Calculated properties

crystal  space group  theory  formation energy [eV per atom]
Mg3Pd2Cu  #123  DFT (PBEsol)  -0.48